Simulation summary

Compound  Case  Functional  Remark  Result
LaF3 (0001) surface  ligand transfer F* + BCl3 → Cl* + BFCl2, which hands Cl to a top La atom (originally bonded to 9 F), 1.33 nm² surface cell  RPBE//r2SCAN+rVV10  not checked against measurements  reactant adsorption energy before reaction (negative means binding) -0.11 eV; reaction energy from the separated reactants to the separated products -0.48 eV; reaction energy from the separated reactants to the adsorbed products, before desorption -0.25 eV; product desorption energy -0.22 eV
H-covered Si0.75Ge0.25(001) 2×1 surface, epitaxially strained by −1.0% to match Si  reaction SiH2(g) + H* → SiH3* (insertion in a surface bond) at a surface Si atom, 2.36 nm² surface cell  r2SCAN+rVV10  a structure isn't fully relaxed; one random arrangement of the alloy  ZPE(product) − ZPE(separated reactants) 0.15 eV